DFT results

ZrTa₃Sn₂ [Fmm2, #42] / LDA / density of states within about 0.2 eV of the Fermi level: 0.720 states/eV per atom
Sc₃BiO [Pm3̄m, #221], keeping the Sc₃InO lattice / WC / density of states within about 0.2 eV of the Fermi level: 1.122 states/eV per atom
AuBi [P4/mmm, #123] / PBEsol+SOC / density of states within about 0.2 eV of the Fermi level: 0.356 states/eV per atom / mean Fermi velocity: 10.69 10⁵ m/s
MnZn [P4/mmm, #123] / vdW-DF-cx+SOC / density of states within about 0.2 eV of the Fermi level: 0.732 states/eV per atom / largest spin moment on one atom: 2.781 μB / largest orbital moment on one atom, in size: 0.011 μB [experimental value: Mn0.50Zn0.50 (alloy, β1, CsCl type, Pm-3m): ordered moment 3.4 μB (for Mn, canted, total Mn moment, neutron diffraction)]
Hf₄IrNi₃ [R3̄m, #166] / r²SCAN / density of states within about 0.2 eV of the Fermi level: 0.867 states/eV per atom
C15 NbCr2 [Fd-3m], +2% uniaxial strain along [110], other dimensions held / r²SCAN / density of states within about 0.2 eV of the Fermi level: 1.023 states/eV per atom / energy relative to the unstrained cell: 5.250 meV/atom / uniaxial stress, positive in tension: 6.346 GPa
Nb₂VNi [Ama2, #40] / r²SCAN / density of states within about 0.2 eV of the Fermi level: 1.283 states/eV per atom
TiTaIrNi₅ [Pmm2, #25] / r²SCAN (remark: doubtful) / density of states within about 0.2 eV of the Fermi level: 0.314 states/eV per atom
CdAsI [P21/m], +3% biaxial strain in the (001) plane / r2SCAN+D3(BJ) / density of states within about 0.2 eV of the Fermi level: 0.198 states/eV per atom / energy relative to the unstrained cell: 8.086 meV/atom / mean in-plane stress, positive in tension: 1.232 GPa
NiSi [Pmmn], +1.8% shear strain between [010] and [100] / r²SCAN / density of states within about 0.2 eV of the Fermi level: 0.259 states/eV per atom / mean Fermi velocity: 6.124 10⁵ m/s / energy relative to the unstrained cell: 1.487 meV/atom / shear stress: 2.319 GPa
VRh [P4/mmm, #123] / r²SCAN / density of states within about 0.2 eV of the Fermi level: 1.040 states/eV per atom / mean Fermi velocity: 4.538 10⁵ m/s
CaMgCu₂As₂ [P3̄m1, #164], keeping the CaMgCu₂P₂ lattice / LDA / density of states within about 0.2 eV of the Fermi level: 0.085 states/eV per atom
Zr₂HgGa [P4/mmm, #123], keeping the Zr₂HgAl lattice / HSE06 / density of states within about 0.2 eV of the Fermi level: 0.486 states/eV per atom / mean Fermi velocity: 6.271 10⁵ m/s
IrRh₄ [I4/m, #87] / r²SCAN / density of states within about 0.2 eV of the Fermi level: 1.205 states/eV per atom / shear modulus (Hill average): 178.1 GPa / Young's modulus (Hill average): 446.4 GPa / elastic constant C11: 510.4 GPa / elastic constant C12: 185.1 GPa / elastic constant C13: 210.4 GPa
V2CSb [P63/mmc], +3% biaxial strain in the (0001) plane / LDA / density of states within about 0.2 eV of the Fermi level: 1.006 states/eV per atom
Ta₂In₃ [P4/m, #83] / MN15-L / density of states within about 0.2 eV of the Fermi level: 0.567 states/eV per atom
In₂SnSTe₂ [P3m1, #156] / r²SCAN / density of states within about 0.2 eV of the Fermi level: 0.257 states/eV per atom
BaPdAs [P6̄m2, #187] / sX-LDA (remark: doubtful: the average over energy may be far from the value at the Fermi level itself, and can even change the other way) / density of states within about 0.2 eV of the Fermi level: 0.430 states/eV per atom
YLuP [P4/nmm, #129] / PBEsol / density of states within about 0.2 eV of the Fermi level: 0.671 states/eV per atom
Sc₂MnAlO₆ [R3, #146] / r²SCAN / density of states within about 0.2 eV of the Fermi level: 0.406 states/eV per atom / spin polarisation near the Fermi level: 100 % / largest spin moment on one atom: 3.732 μB
W₂Mn₃Co [R3̄m, #166], keeping the Nb₂Mn₃Co lattice / LDA / density of states within about 0.2 eV of the Fermi level: 1.111 states/eV per atom
C15b CaMgNi₄ / r²SCAN / density of states within about 0.2 eV of the Fermi level: 1.038 states/eV per atom
Ag₃NO₄ [P4̄3m, #215] / r²SCAN / density of states within about 0.2 eV of the Fermi level: 0.069 states/eV per atom
Au₃Ag [I4/mmm, #139] / HSE06 / density of states within about 0.2 eV of the Fermi level: 0.227 states/eV per atom / mean Fermi velocity: 14.79 10⁵ m/s / shear modulus (Hill average): 28.12 GPa / Young's modulus (Hill average): 78.69 GPa / elastic constant C11: 151.6 GPa / elastic constant C12: 121.1 GPa
CaFe₂C₂ [I4/mmm, #139], at a pressure of 6 GPa / MS2 / density of states within about 0.2 eV of the Fermi level: 0.520 states/eV per atom
WAu₂ [P6/mmm, #191] / OFR2 / density of states within about 0.2 eV of the Fermi level: 0.985 states/eV per atom / mean Fermi velocity: 2.836 10⁵ m/s
RhNiZnGa [F4̄3m, #216], biaxial ε∥ = +3.6%, (110) plane / LDA / density of states within about 0.2 eV of the Fermi level: 0.426 states/eV per atom / mean Fermi velocity: 5.217 10⁵ m/s / energy relative to the unstrained cell: 23.93 meV/atom / mean in-plane stress, positive in tension: 8.265 GPa
InMnVH6 [P312] / optB86b-vdW / density of states within about 0.2 eV of the Fermi level: 0.189 states/eV per atom / spin polarisation near the Fermi level: 77.31 % / largest spin moment on one atom: 1.093 μB
TaPtS₂Se₂ [P2/m, #10], at a pressure of 4 GPa / rev-vdW-DF2 / density of states within about 0.2 eV of the Fermi level: 0.571 states/eV per atom
Ni₃Cu₃Ga₂ [Pmmm, #47] / r2SCAN+rVV10 / density of states within about 0.2 eV of the Fermi level: 0.325 states/eV per atom
KRhBr₆ [R3̄, #148] / PBEsol (remark: doubtful: a missing or small moment may come from starting with too little spin, or none) / density of states within about 0.2 eV of the Fermi level: 0.970 states/eV per atom
NbNi₂Cu₃Al₂ [P3m1, #156] / LDA (VWN) / density of states within about 0.2 eV of the Fermi level: 0.512 states/eV per atom